Simulation summary

an O vacancy in amorphous InGaZnO4 (cooled at 270 K/ps), mean over sites
functional: DD-PBE0
remark: a learned potential made the glass; may be too deep; leaves out levels buried in the valence band, so may be too shallow; some of its traps are shallow in r2SCAN, and may ionise in a larger cell
filled KS defect level referenced to the conduction-band minimum, charge 0: -2.25 eV